DFT results

crystal & space group & method & remark & result \\
\hline
CrVMoO$_7$ & P-1, No. 2 & Boltzmann equation in r2SCAN+U & without scattering by spins & lattice thermal conductivity anisotropy κ$_{max}$/κ$_{min}$ at 300 K (r2SCAN+U, BTE) 1.50; lattice thermal conductivity along the least conductive direction at 300 K (BTE, r2SCAN+U) 1.97 W/mK; κ$_l$,avg (300 K, phonon BTE, r2SCAN+U) 2.37 W/mK; r2SCAN+U direction-averaged lattice thermal conductivity κ$_L$ for 20 nm grains at 300 K 1.72 W/mK \\
MgCd4S5 & I-4 & perturbation theory (r2SCAN) & - & electronic dielectric constant supplied to AMSET 5.0 \\